{"compound": "Mg1 Mn2 O6 Zn1", "space_group": "R3", "method": "r2SCAN+U", "√⟨u²⟩ per Cartesian component for Mg at 0 K [Å]": 0.049, "√⟨u²⟩ per Cartesian component for Zn at 0 K [Å]": 0.041, "√⟨u²⟩ per Cartesian component for Mn at 0 K [Å]": 0.034, "√⟨u²⟩ per Cartesian component for O at 0 K [Å]": 0.051}
{"compound": "B2 ZrRu", "method": "r²SCAN", "dν/dP of the highest-wavenumber mode [cm-1/GPa]": 2.2, "Grüneisen parameter of the highest-frequency mode": 2.23, "minimum phonon Gruneisen parameter with a low-frequency cutoff of 50 cm-1": 2.23, "bulk modulus of elasticity [GPa]": 191}
{"compound": "Ba2 K3 S6 U1", "space_group": "C2/m", "method": "r2SCAN+rVV10", "vibrational free energy at 50 K [meV atom⁻¹]": 28, "vibrational free energy at 100 K [meV atom⁻¹]": 23, "vibrational free energy at 200 K [meV atom⁻¹]": 2, "vibrational free energy at 298 K [meV atom⁻¹]": -31, "vibrational free energy at 600 K [meV atom⁻¹]": -174, "vibrational free energy at 1000 K [meV atom⁻¹]": -423}
{"compound": "Ce2 Mn1 N3", "space_group": "Immm", "method": "r²SCAN", "vibrational free energy at 50 K [meV atom⁻¹]": 55, "vibrational free energy at 100 K [meV atom⁻¹]": 53, "vibrational free energy at 200 K [meV atom⁻¹]": 43, "vibrational free energy at 298 K [meV atom⁻¹]": 24, "vibrational free energy at 600 K [meV atom⁻¹]": -72, "vibrational free energy at 1000 K [meV atom⁻¹]": -257}
{"compound": "tetragonal ruthenium sesquisilicide", "method": "r2SCAN with spin–orbit coupling", "remark": "The undoped crystal's own electrons and holes change the coefficient by 10 μV/K or more up to 10¹⁸ per cm³ at 600 K and up to 10¹⁹ at 900 K, and the second set's often at heavier doping and lower temperature too. Those values hang on the gap, and on giving electrons and holes the same relaxation time. HSE06 gives these bands a gap of 0.87 eV", "intrinsic σ/τ along the a axis at room temperature [×10¹⁸ per Ω m s]": 6.3e-05, "intrinsic σ/τ along the a axis at 600 K [×10¹⁸ per Ω m s]": 0.026, "intrinsic σ/τ along the a axis at 900 K [×10¹⁸ per Ω m s]": 0.27, "σcc/τ at zero doping and T = 300 K [×10¹⁸ per Ω m s]": 0.00013, "σcc/τ at zero doping and T = 600 K [×10¹⁸ per Ω m s]": 0.053, "σcc/τ at zero doping and T = 900 K [×10¹⁸ per Ω m s]": 0.47}
{"compound": "Cl7 Cs1 Ti2", "space_group": "P21/m", "method": "r2SCAN+U+rVV10", "root mean square displacement (RMSD) of Cl along the crystallographic a axis at 298 K [Å]": 0.152, "√⟨u_b²⟩ of Cl at 298 K [Å]": 0.141, "rms displacement of Cl along c at 298 K [Å]": 0.155}
{"compound": "monoclinic Cu2GeS3", "space_group": "Cc", "method": "r²SCAN", "low-frequency dielectric constant": 14}
{"compound": "O3 Rh1 Sm1", "space_group": "Pnma", "system": "T = 300 K", "method": "r²SCAN", "50% thermal conductivity accumulation frequency [1/cm]": 69, "90% thermal conductivity accumulation frequency [1/cm]": 212}